Simulation summary

parallel bilayer of BN midway between Ab Bc and Ab Ca stacking, biaxially strained by +4%, stacking written from the bottom layer up, anion sites capitalized / optB86b-vdW (remark: not checked against measurements; sensitive to the choice of valence shells) / energy relative to Ab Bc stacking: 5.30 meV per unit cell / spacing of the atomic planes bounding the van der Waals gap: 3.310 Å